[Ziman's formula (on r2SCAN's electron-phonon coupling, with PBEsol's spin-orbit correction)] CaHf3N4 (#221), spin-orbit: if heavy: temperature coefficient of the phonon-limited resistivity at 300 K (r2SCAN, with any spin-orbit correction) = 0.421 % per K
[r2SCAN meta-GGA] half-Heusler MnPtSn (F-43m), (311) surface: γ_surf = 1.29 J/m²
[r2SCAN meta-GGA] Y2ZnN (#63): net magnetic moment μ = 0.00 μ_B/atom
[r2SCAN meta-GGA] Ga2Se5 (#12): G = 11 GPa, Young's modulus of elasticity = 26 GPa
[HSE06 hybrid DFT] Ag2InBSe4 (#82): theoretical smallest direct band-gap energy E_g,dir = 1.65 eV, ρ = 5.80 g cm⁻³, decomposition energy ΔE_d (compound minus competing phases) = 30 meV per atom
[r2SCAN meta-GGA] Sr3MgGeN4 (#52): net magnetic moment μ = 0.00 μ_B/atom
[HSE06 hybrid DFT] ordered MoTe1.5Se0.5 (#156): theoretical smallest direct band-gap energy E_g,dir = 1.13 eV
[HSE06 hybrid DFT] Cs2WSe4 (#62): theoretical band gap = 2.26 eV
[PBE0] double perovskite La2MgSnO6: theoretical band gap = 6.56 eV
[phonons alone in PBEsol, with the spins held in order, at 300 K] YFeCo3B (#191): phonon-limited electron MFP at 300 K = 2.25 nm, electron-phonon resistivity ρ_e-ph at T = 300 K = 141.67 micro-ohm cm
[r2SCAN meta-GGA] ZnInAlSe4 (I-4), (112) surface: γ_surf = 0.59 J/m²
[HSE06 hybrid DFT] CaCdO2 (#166): heat of formation = -2.03 eV per atom
[r2SCAN+rVV10] Mg5In3(110) surface (#65): γ_surf = 0.77 J/m²
[Boltzmann equation in PET-OMat, on a structure that the potential relaxed and DFT didn't] TbSCl (#14), temperature: 300: average κ_L at 300 K (MLIP, BTE) = 2.06 W m-1 K-1, highest principal lattice thermal conductivity at 300 K from the Peierls–Boltzmann equation with a machine-learned force field = 2.73 W m-1 K-1, lowest directional lattice thermal conductivity at 300 K from the Boltzmann transport equation with a machine-learning interatomic potential = 1.49 W m-1 K-1, κ_ph anisotropy ratio (max/min, 300 K, MLFF + BTE) = 1.84, orientation-averaged phonon thermal conductivity at 300 K excluding phonon-isotope scattering (BTE with MLIP force constants) = 2.08 W m-1 K-1, average fractional linewidth Γ/ω at T = 300 K from the phonon BTE with an ML potential = 2.80 %
[r2SCAN meta-GGA] Y3NiSn3 (C2/m): ρ = 6.60 g cm⁻³, decomposition energy ΔE_d (compound minus competing phases) = 15 meV per atom, E_coh = 4.59 eV per atom, density of states at the Fermi energy = 0.50 per eV per atom
[r2SCAN meta-GGA] Y2Sc2Tl2O (#139) (remark: without scattering by electrons; metallic, and in good metals electrons carry most of the heat; the lattice part leaves out scattering by electrons, so may be too high): r2SCAN-BTE κ_l ∥ a at 300 K = 8.48 W m-1 K-1, lattice thermal conductivity along the b axis at 300 K (BTE, r2SCAN) = 8.48 W m-1 K-1, phonon thermal conductivity along the c axis at 300 K from r2SCAN Boltzmann transport calculations = 2.64 W m-1 K-1, Tr(κ_L)/3 of the isotopically pure material at 300 K (BTE, r2SCAN functional) = 6.55 W m-1 K-1, r2SCAN-BTE phonon thermal conductivity at 300 K, maximised over all directions = 8.48 W m-1 K-1